Calculated properties

Q: What does DFT (LDA) give for Lu:HfO2 in the antipolar Pbca phase, 6.25 cation% Lu, with compensating V_O on 1.56% of O sites (in-plane cell vectors of the polar phase's (111) plane scaled by +2% biaxial strain, own orientation of lowest energy, one special quasi-random Hf30Lu2O63 cell) (remark: not checked against measurements)?
A: The total energy difference with respect to the Pca2_1 ferroelectric film is -10.7 meV per formula unit.

Q: What does HSE06 on r²SCAN+rVV10 geometries give for Be:HfO2 in the antipolar Pbca phase, 3.12 cation% Be, with compensating V_O on 1.56% of O sites (in-plane cell vectors of the polar phase's (001) plane scaled by -2% biaxial strain, own orientation of lowest energy, one special quasi-random Hf31BeO63 cell) (remark: not checked against measurements)?
A: The total energy difference with respect to the Pca2_1 ferroelectric film is -41.4 meV per formula unit.